First-principles data

formula  symmetry  system  functional  RPBE energy barrier for CO dissociation from the molecularly adsorbed state [eV]  RPBE activation energy for CO dissociation from the gas phase [eV]  DFT-RPBE energy of side-by-side CO dissociation products [eV]  RPBE transition-state energy for CO dissociation [eV]  DFT-RPBE adsorption energy Ead of molecularly adsorbed CO [eV]
YbPtGa  #62  (2 1 0) surface  RPBE  2.20  1.33  0.19  1.33  -0.88